First-principles data

At the LDA level, PtNi6CuAl8 (Pmmm) shows a maximum first-shell Ni–neighbour separation r_max of 2.472 Å.
At the PBE level, rock-salt NiO (biaxially strained by +1.2% in the (001) plane) (remark: not the ground state) shows a maximum first-shell Ni–neighbour separation r_max of 2.128 Å.
At the PBE level, Ru6PdNiSi4 (Pm) (-1.5% biaxial strain in the (001) plane) shows a maximum first-shell Ni–neighbour separation r_max of 2.865 Å and an ε⊥ (normal to the (001) plane) of 1.708 %.
At the PBE level, FeNiB (Fmmm) shows a maximum first-shell Ni–neighbour separation r_max of 2.707 Å.
According to r2SCAN, Pd2Ni6Ge7Si (Pm) (biaxially strained by +0.5% in the (001) plane) has a maximum first-shell Ni–neighbour separation r_max of 2.913 Å and an ε⊥ (normal to the (001) plane) of -0.515 %.
According to PBEsol, Ni3Al4 (C2/m) ([010] axis strained uniaxially by +2%) has a maximum first-shell Ni–neighbour separation r_max of 2.517 Å and an average lateral strain of -0.550 %.
According to PBE, wolframite NiWO4 ([100] axis strained uniaxially by +2.4%) has a maximum first-shell Ni–neighbour separation r_max of 2.086 Å and an average lateral strain of -0.690 %.
According to PBE, Mn2CoNi (Pmmm) (biaxially strained by +1.5% in the (100) plane) has a maximum first-shell Ni–neighbour separation r_max of 2.565 Å and an ε⊥ (normal to the (100) plane) of -0.354 %.
According to rev-vdW-DF2, Ni2Cl3Br (C2/m) (biaxially strained by +2% in the (001) plane) has a maximum first-shell Ni–neighbour separation r_max of 2.524 Å and an ε⊥ (normal to the (001) plane) of -1.444 %.
At the LDA level, NiCu (C2/m) ([010] axis strained uniaxially by +1.2%) shows a maximum first-shell Ni–neighbour separation r_max of 2.483 Å and an average lateral strain of -0.400 %.
According to PBEsol, MnFe2Ni3 (Pmmm) (biaxially strained by -3.6% in the (100) plane) has a maximum first-shell Ni–neighbour separation r_max of 2.515 Å and an ε⊥ (normal to the (100) plane) of 2.381 %.
At the PBEsol level, Pt2Mo-type MoNi2 (biaxially strained by -1% in the (001) plane) shows a maximum first-shell Ni–neighbour separation r_max of 2.607 Å and an ε⊥ (normal to the (001) plane) of 0.797 %.
At the PBEsol level, MnFe2Co4Ni5 (Pmmm) (at 8 gigapascals) shows a maximum first-shell Ni–neighbour separation r_max of 2.442 Å and a volumetric change of -3.538 %.
At the PBEsol level, FePtNi2 (P2/m) (biaxially strained by +0.75% in the (010) plane) shows a maximum first-shell Ni–neighbour separation r_max of 2.676 Å and an ε⊥ (normal to the (010) plane) of -0.966 %.
At the PBE level, MnP-type NiSi (Pnma) ([001] axis strained uniaxially by -1%) shows a maximum first-shell Ni–neighbour separation r_max of 2.693 Å and an average lateral strain of 0.298 %.
According to PBEsol, Ni4SiGe3 (Pm) (at 3 gigapascals) has a maximum first-shell Ni–neighbour separation r_max of 2.785 Å and a volumetric change of -1.774 %.
At the PBEsol level, MnFe2Pt4Ni5 (Pmm2) ([100] axis strained uniaxially by -3%) shows a maximum first-shell Ni–neighbour separation r_max of 2.736 Å and an average lateral strain of 1.182 %.
According to PBEsol, BaNi2As2 (C2/m) (biaxially strained by +1.6% in the (001) plane) has a maximum first-shell Ni–neighbour separation r_max of 2.363 Å and an ε⊥ (normal to the (001) plane) of -1.149 %.
According to PBE, PtPd2NiSi4 (Pm) (biaxially strained by -0.75% in the (001) plane) has a maximum first-shell Ni–neighbour separation r_max of 2.484 Å and an ε⊥ (normal to the (001) plane) of 0.833 %.
According to PBEsol, RuNi3Ge4 (Pm) (+3.6% uniaxial strain along [001]) has a maximum first-shell Ni–neighbour separation r_max of 2.936 Å and an average lateral strain of -1.120 %.
At the PBEsol level, Ag2NiSn (Pmmn) (at 20 gigapascals) shows a maximum first-shell Ni–neighbour separation r_max of 2.809 Å and a volumetric change of -11.13 %.
According to PBEsol, CoPt3Ni2Cu6 (Pmm2) (biaxially strained by -1.2% in the (100) plane) has a maximum first-shell Ni–neighbour separation r_max of 2.668 Å and an ε⊥ (normal to the (100) plane) of 1.260 %.
At the PBE level, PtNi3Si4 (Pm) (+1.2% biaxial strain in the (010) plane) shows a maximum first-shell Ni–neighbour separation r_max of 2.810 Å and an ε⊥ (normal to the (010) plane) of -1.419 %.
According to PBEsol, HfNbNi2 (P4/mmm) (remark: doubtful) has a maximum first-shell Ni–neighbour separation r_max of 3.223 Å.
At the PBE level, MnCoPtNi5 (Pmmm) (-1.5% biaxial strain in the (001) plane) shows a maximum first-shell Ni–neighbour separation r_max of 2.640 Å and an ε⊥ (normal to the (001) plane) of 1.158 %.
At the PBEsol level, Fe3NiB4 (Imm2) ([001] axis strained uniaxially by -2%) shows a maximum first-shell Ni–neighbour separation r_max of 2.133 Å and an average lateral strain of 0.608 %.
At the PBE level, Ni3Cu3Sn2 (Pmm2) ([001] axis strained uniaxially by +1.2%) shows a maximum first-shell Ni–neighbour separation r_max of 2.857 Å and an average lateral strain of -0.439 %.
According to PBE, PtNiSi2 (Pmn2_1) has a maximum first-shell Ni–neighbour separation r_max of 2.834 Å.
At the PBEsol level, MgNi2P (Pnma) ([001] axis strained uniaxially by -0.5%) shows a maximum first-shell Ni–neighbour separation r_max of 2.820 Å and an average lateral strain of 0.150 %.
According to PBE, MnFePdNi5 (Amm2) (+1.5% biaxial strain in the (001) plane) has a maximum first-shell Ni–neighbour separation r_max of 2.658 Å and an ε⊥ (normal to the (001) plane) of -1.706 %.
According to PBE, orthorhombic Ni2Ge (biaxially strained by +1.5% in the (010) plane) has a maximum first-shell Ni–neighbour separation r_max of 2.894 Å and an ε⊥ (normal to the (010) plane) of -1.583 %.
At the PBEsol level, La3Ni4Si4 (Immm) (biaxially strained by +1% in the (001) plane) shows a maximum first-shell Ni–neighbour separation r_max of 2.362 Å and an ε⊥ (normal to the (001) plane) of -0.960 %.